DFT results

Calculations on interstitial O in Ti3SiC2 (P63/mmc) (most stable site, O takes a site of C and pushes that atom out, O next to 6 Ti, host C displaced off the lattice sites) with DFT-r2SCAN yield a shortest O-Ti interatomic distance of 2.10 Å and an off-centre distance of oxygen from the closest ideal carbon site (vacated) of 0.03 Å.